at 0 K, r²SCAN+rVV10 gives NaPbLaSnP4S12 (P1, no. 1) a largest clamped electro-optic coefficient of 25.95 pm/V, a highest clamped EO figure of merit n³r of 397.4 pm/V and a maximum ratio of clamped n³r to the dielectric constant in the field direction of 12.69 pm/V.
HSE06+D3 gives ordered CdSn0.5Si0.5As2 (I-4, no. 82) a calculated E_g (direct) of 1.11 eV, a calculated E_gap with SO coupling of 1.03 eV, a mass density of 5.57 g cm⁻³ and an energy above the convex hull of competing phases of 3 meV/atom.
HSE predicts that Zn2GeAs2I2 (P-4m2) has a calculated E_g (direct) of 1.25 eV.
r²SCAN gives Al6Ca3LiO12 (P6_3mc, no. 186) a mean atomic volume of 17.1 Å³ per atom.
r²SCAN gives BiSr2O4 (Pbam, no. 55) a total magnetic moment per atom of 0.00 Bohr magnetons per atom.
r²SCAN gives Ti3Mo4C7 (R3m) a bulk modulus of 322 GPa.
r²SCAN predicts that Os2CaO6 (P-31m, no. 162) (remark: without LO-TO splitting) has a highest Γ-point phonon frequency of 652 1/cm.
DD-RSH-CAM with spin-orbit coupling predicts that Nb13LiO33 (C2/m, no. 12) has a calculated minimum direct energy gap less the fundamental gap with the dielectric-dependent range-separated hybrid DD-RSH-CAM of 0.50 eV.
phonons alone in r²SCAN, at 300 K gives ReCa2C2 (Pnma, no. 62) a r2SCAN electron mean free path at 300 K of 12.1 nm.
r²SCAN predicts that a (001)-oriented surface of Pt16Pd4As5Se11 (P1, no. 1) has a surface energy per unit area of 0.79 J m⁻².
RPBE gives Ga2InNi3 (P6/mmm, no. 191) (compare: mixture) a DFT-RPBE band gap energy E_g of 0.00 eV.
r²SCAN predicts that V2Zn3O8 (Cmce, no. 64) has a formation energy of -2.15 eV per atom.
r²SCAN predicts that IrPt2O6 (P4_2/mnm, no. 136) has a total magnetic moment per atom of 0.00 Bohr magnetons per atom.
r²SCAN, quasi-harmonic to first order predicts that LaSbSiO6 (P312, no. 149) has an average linear CTE at 300 K (r2SCAN) of 3.8 ppm/°C, an average linear thermal expansion coefficient from 300 to 1000 K calculated with r2SCAN of 5.0 ppm/°C, a mode-averaged Grüneisen parameter at 300 K calculated with the r²SCAN functional of 0.77 and a constant-volume thermal pressure coefficient at 300 K from the r2SCAN functional of 1.78 MPa/K.
a model fitted to full electron-phonon transport (PBEsol, on bands fitted to HSE06's, with spin-orbit coupling) gives CuPN2 (I-42d) (carriers: holes) (remark: not converged) a maximum p-type power factor (direction-averaged, from a model fitted to full matrix elements) of 20 μW/(cm K²).
r²SCAN+rVV10 predicts that SrPb2O (I4/mmm) has a total magnetic moment per atom of 0.00 Bohr magnetons per atom.
r²SCAN predicts that a (10-14)-oriented surface of CdGe8S (R3m, no. 160) has a surface energy per unit area of 0.94 J m⁻².
r²SCAN+U gives Sn2Ti5Cu7Na14O28 (C2/m, no. 12) (remark: the magnetic order is undecided) a maximum local magnetic moment of 0.69 μB, a saturation magnetic polarisation J_s of 0.13 T and an energy advantage of parallel spin alignment over the best alternative arrangement of 0.0 meV per magnetic atom.
r²SCAN predicts that Sc2Cu3Sb3 (Imm2) has a G-modulus of 49 GPa and a Young's modulus of 122 GPa.
r²SCAN+rVV10 gives Mg2SnS4 (Cmmm) a total magnetic moment per atom of 0.00 Bohr magnetons per atom.
Meep, on r²SCAN gives Zr2C (P4_2/mnm, no. 136) an extinction ratio of the wire grid at 365 nm of 24.4 dB and a wire grid polarizer transmission (365 nm) of 67 %.
HSE predicts that SnBaRb2Te4 (P2_12_12, no. 18) has a calculated band gap of 1.72 eV.
r²SCAN predicts that Hf18MgLi5N24 (P-3m1, no. 164) has an optical transmission window width above the lowest-energy plasmon of 0.55 eV, a hyperbolic window width ΔE of 0.00 eV, a chroma C* of 35, a L* colour parameter of 34, a color coordinate a* of 28 and a b* (yellowness/blueness) of -22.
r²SCAN predicts that a (21-31)-oriented surface of Zn2SiO4 (R-3, no. 148) has a surface energy per unit area of 1.08 J m⁻².